Simulation summary

rev-vdW-DF2//r2SCAN+rVV10 run on amorphous SiO2 with 4.1 OH per nm², reaction O-H* + O-Ni(acac)* → (O)2Ni* + Hacac (later ligand exchange; following O-H* + Ni(acac)2 → O-Ni(acac)* + Hacac; the grafted Ni is bonded to one O, one OH and one Si of the surface), 1.45 nm² cell (remark: r2SCAN+rVV10 missed its lab check on barriers; a second program differs on some of this step's energies; a spin crossing wasn't calculated; a structure isn't fully relaxed; its electronic state is in doubt; one patch of a glass that a learned potential made; the path ends above the lowest product, and the step's own rise may be far lower) finished: Ea,overall incl. desorption (largest energy increase from any state to a later one) = 3.00 eV
r2SCAN+rVV10 run on S adsorbed on clean Cu(100), coverage 7.9 nm⁻², 1.01 nm² cell finished: no. of broken back bonds (whole cell) = 0
HSE06-D3(BJ)//r2SCAN+rVV10 run on (2×1) Si₀.₅Ge₀.₅(100) with one hydrogen atom chemisorbed on each atom of the surface dimers, etch step (*Ge)(*Si)(*SiH)GeH + H(g) → (*Ge)(*Si)GeH2 + *SiH• (H• breaking the Ge-Si dimer bond, from the Ge side), at a site with one Ge that starts bonded to H at 1.54, Si at 2.40, Si at 2.46 and Ge at 2.44 Å, whose 2.46 Å bond breaks, 1.22 nm² cell (remark: not checked against measurements; one random arrangement of the alloy) finished: relative energy of the product (separated reactants = 0) = -1.14 eV
r2SCAN+rVV10 run on pristine α-Al₂O₃(0001), C atom (bonded to 3 H and N; C-N 1.49 Å; one of 2 alike) of intact adsorbed Ta(NMe2)5, coverage 0.73 per nm² (remark: partly dissociated, with a bond stretched by over 18%; at best metastable, as a reacted form is lower) finished: minimum bond distance r_min(C–H) = 1.09 Å, maximum C–H bond length = 1.10 Å, height h above the top non-H atom of the adsorbate-free slab = 2.7 Å
optB88-vdW//rev-vdW-DF2 run on CH₃CH₂OH on CH₂CHCH₂/Ru(0001) at a precoverage of 2.9 CH₂CHCH₂/nm², 1.02 nm² cell (remark: the same calculation in rev-vdW-DF2 missed its lab check on clean surfaces) finished: adsorption energy (negative values indicate binding) = -0.69 eV
transition-state theory with Eckart tunneling on ωB97M-V//ωB97X-D3(BJ) run on silylation channel of the gas-phase NbI₅ + SiHCl₃ reaction leading to Nb(SiCl₃)I₄ + HI (remark: not checked against measurements) finished: log10 per-collision reaction probability (HPL, 100 °C) = -21.1, log10 per-collision reaction probability (HPL, 200 °C) = -18.1, log10 per-collision reaction probability (HPL, 300 °C) = -16.1, log10 per-collision reaction probability (HPL, 400 °C) = -14.7
DFT-HSE06 run on rutile GeO₂ (P4₂/mnm), mercury dopant on a germanium site, net spin 1 μB at charge -1 and 0 μB at charge -2 (remark: such barriers missed their lab check, and real ones can be far lower) finished: classical electron capture barrier at charge -1 from the configuration coordinate diagram = 0.04 eV, Marcus barrier height for electron trapping at the defect with charge -1 = 0.05 eV, Marcus activation energy for hole capture by the defect in charge state -2 = 0.58 eV
RPBE run on 2H-WS₂ (P6₃/mmc), carbon dopant on a sulfur site next to a sulfur vacancy defect, 2H polytype, at the measured lattice, charge 0, C3v symmetry finished: mean C–W distance (defect C to 3 W neighbours) = 1.977 Å